Simulation summary

When Cr2Se2Te (space group Immm, #71) is calculated with r2SCAN, the L* (CIELAB colour) is 67, the a* coordinate in CIELAB color space is 2, the colour coordinate b* is -6 and the CIELAB chroma is 7.
When AgCaSn3 (space group Cm, #8) is calculated with r2SCAN, the L* (CIELAB colour) is 81, the a* coordinate in CIELAB color space is 2, the colour coordinate b* is -4 and the CIELAB chroma is 5.